transition-state theory on r2SCAN+rVV10 gives bis(ethylcyclopentadienyl)ruthenium adsorbed on a full inhibitor layer of butyltrihydroxysilane (bound by Si(nBu)(OH)3 + H* → SiC4H11O2* + H2O; 2.8 per nm²), less one molecule per cell, on amorphous SiO2 with 4.1 OH per nm² (1.45 nm² cell, gas at 10 Pa) (remark: not checked against measurements; one patch of a glass that a learned potential made; the slab has a lower form; with estimated vibrations) a log10 θ_eq of the intact molecule at 250 °C, neglecting reactions of -5.2.